Calculated properties

Task: estimate the r²SCAN result for an interstitial O2 molecule in amorphous InGaZnO4 (cooled at 3 K/ps) (mean over sites beside voids) (remark: a learned potential made the glass; not checked against measurements, and a related check on crystals missed).
Answer: effective correlation energy U 0.20 eV